{"formula": "Ca3GeN3", "sg": "R-3", "xc": "HSE06", "theoretical least direct gap [eV]": 1.64}